First-principles data

trigonal SSeV (P3m1, No. 156), -0.8% biaxial strain in the (0001) plane by PBE+D3(BJ) (remark: doubtful) → total magnetic moment per atom 0.1 Bohr magnetons per atom
V13Co3 (P4/mmm) by MACE-MPA-0 (machine-learned potential) → single-crystal elastic constant C44 60.86 GPa, Poisson's ratio (Voigt–Reuss–Hill average) 0.360, longitudinal wave velocity of the polycrystalline aggregate 6.503 km s⁻¹, transverse wave speed cT in a polycrystalline solid 3.041 km s⁻¹, Debye temperature derived from elastic moduli 436.0 K
tetragonal GeO₂Sn (P4mm, No. 99), at 2 GPa by PBE+D3(BJ) → mean atomic volume 15 Å³ per atom
hexagonal PdSi (P6₃/mmc, No. 194) by PW91 → B0 140 GPa
rhombohedral C₂SiTi (R3m, No. 160) by PW91 → theoretical minimum vertical band gap 1.381 eV
tetragonal Al₂O₆SrZr (I-42m, No. 121) by DFT-r2SCAN → density 5.384 g cm⁻³, mean NN distance 1.979 Å, unit cell dimension a 5.202 Å, lattice parameter c 7.494 Å, average nearest-neighbor distance at the 12-coordinate Sr site 2.650 Å
tetragonal SrC2 (I4/mmm) by DFT-PBEsol → wavenumber of the lowest-lying optical phonon at the Brillouin zone centre (negative if imaginary) 197.6 cm⁻¹
rhombohedral C₅Hf₂Ta₃ (R-3m, No. 166) by RPBE → mean atomic volume 12 Å³ per atom
monoclinic CN₂NbTa₂ (Pm, No. 6) by DFT (LDA) (remark: doubtful: it includes the strain energy of another functional's geometry) → heat of formation -1.1 eV/atom
monoclinic In₂NbO₈Sb (Cm, No. 8) by DFT-r2SCAN (remark: doubtful) → harmonic mean of the directional hole effective masses 6.181 m0
monoclinic AlB₂N₃ (Cm, No. 8) by rev-vdW-DF2 → d_min(Al–first shell) 1.771 Å, longest Al–neighbour distance in the first coordination sphere 1.995 Å
SnGe3S4 (C2/m), -3% biaxial strain in the (001) plane by DFT-PBEsol → mean atomic volume 19 Å³ per atom